Calculations on BaCdTe₂ (space group #140) with HSE06 yield a magnetization M of 0.00 Bohr magnetons per atom.

With r2SCAN, we obtain for SrRhIrSi₂ (space group #119) an atomic volume of 17.9 Å³ per atom.

With r2SCAN, we obtain for CrFeCoSi (space group #216) a bulk modulus B0 of 249 GPa.

With r2SCAN, we obtain for PmCuGe (space group #187) a formation energy per atom of -0.73 eV atom⁻¹.

With PBE, we obtain for Cs₂MgPb₄ (space group #4) (nonmagnetic calculation) a theoretical energy band gap of 0.63 eV.

Calculations on Fe₄PdF₁₅ (space group #5) with r2SCAN+U yield a formation energy per atom of -2.39 eV atom⁻¹.

Calculations on Co2F6·3H2O (space group Cm) with r2SCAN+rVV10 yield a calculated density of 3.17 g/cc, a signed distance to the hull of all other phases (positive above) of 10 meV atom⁻¹ and an energy of cohesion of 3.84 eV atom⁻¹.

With HSE06, we obtain for hexagonal antiperovskite Ba₃SbN a theoretical energy band gap of 1.48 eV.

Calculations on BaSrMo₂O₆ (space group #123) with r2SCAN yield a calculated density of 6.56 g/cc, an energy of cohesion of 5.85 eV atom⁻¹ and a density of states at the Fermi energy of 0.34 per eV per atom.

Calculations on neighborite (NaMgF₃) with r2SCAN yield a theoretical smallest valence-to-conduction band separation at the same k-point of 8.04 eV.

With r2SCAN, we obtain for La₃Pb₅ (space group #63) a calculated density of 9.64 g/cc, an energy of cohesion of 3.91 eV atom⁻¹ and a density of states at the Fermi energy of 0.682 per eV per atom.

Calculations on K₄CuF₅ (space group #166) with r2SCAN+rVV10 yield a calculated density of 2.78 g/cc, a signed distance to the hull of all other phases (positive above) of 81 meV atom⁻¹ and an energy of cohesion of 3.83 eV atom⁻¹.

Calculations on Cs₃Zr₂Cl₉ (space group #194) (species: Cl2) with r2SCAN+rVV10 yield a ΔE for Cl₂ release of 6.05 eV per molecule and a first-step weight loss due to Cl₂ release of 15.8 %.

With HSEsol, we obtain for BaSrHg₂O₄ (space group #160) a theoretical energy band gap of 4.03 eV.

Calculations on AgRuF₆ (space group #132) with r2SCAN+rVV10 yield a formation energy per atom of -1.85 eV atom⁻¹.

With r2SCAN, we obtain for MnCo2N (space group C2) a formation energy per atom of -0.02 eV atom⁻¹.